DFT results

* (101)-oriented In5Hf4Mg surface in P4/mmm, No. 123, 6.1 Å thick: HISS (remark: doubtful: it includes the strain energy of another functional's geometry) γ_surf 1.5 J m⁻²